Computed values

| compound | space group | theory | shear modulus [GPa] | Young's modulus [GPa] | Poisson ratio | density [g/cm³] | hydrostatic bulk modulus [GPa] | universal anisotropy index |
|---|---|---|---|---|---|---|---|---|
| Ba4Sr2Ca3 | C2/m, monoclinic | r²SCAN | 6.1 | 15.4 | 0.26 | 2.78 | 10.4 | 5.1 |